We ran r²SCAN molecular dynamics on the recoil ejection of GeF from the surface of fluorinated rutile GeO2(110), with 5.6 terminal F and 5.6 bridging F per nm² (kick along the outward normal to the group GeF as a whole with ligands that it shared with its neighbours, which has 4 Ge-O, 1 Ge-F and 1 F-Ge bonds to the surface and whose Ge lies 1.96 Å below the highest atom, 1.07 nm² cell at 0 K) (remark: not checked against measurements) and found that its kinetic energy left in the outward centre-of-mass motion of GeF₂ once free of the surface, estimated for a recoil of 18 eV is 2.16 eV and its kinetic energy left in the outward centre-of-mass motion of GeF₂ once free of the surface, estimated for a recoil of 18.85 eV is 4.21 eV.